1. CH2CC(O)CCHCHC* + O* -> CHCC(O)CCHCHC* + OH* on Ir (111): harmonic transition-state theory on r2SCAN+rVV10//rev-vdW-DF2 (remark: the same calculation in rev-vdW-DF2 missed its lab check on barriers; close to its periodic image, so may depend on the cell's size; a much lower path may exist) log10 of the forward rate constant in site⁻¹ s⁻¹ at 200 °C and unit coverages -1.0, log10 of the forward rate constant in site⁻¹ s⁻¹ at 300 °C and unit coverages 1.5, log10 of the forward rate constant in site⁻¹ s⁻¹ at 400 °C and unit coverages 3.3, lg(k_rev/s⁻¹) at 300 °C, site-normalised, unit coverages 1.4
2. the reaction CH3CHNCH3* → CH3CNCH3* + H* on Ni/Si-terminated NiSi(111): harmonic transition-state theory on r2SCAN+rVV10//rev-vdW-DF2 (remark: the same calculation in rev-vdW-DF2 missed its lab check on barriers) log10 of the rate constant of the forward reaction in s⁻¹ at 200 °C 7.8, log10 of the rate constant of the forward reaction in s⁻¹ at 300 °C 8.8, log10 of the rate constant of the forward reaction in s⁻¹ at 400 °C 9.5, lg(k_rev/s⁻¹) at 300 °C, site-normalised, unit coverages 6.3, log10 of the reactive uptake coefficient per gas-surface collision at T = 300 °C 0.0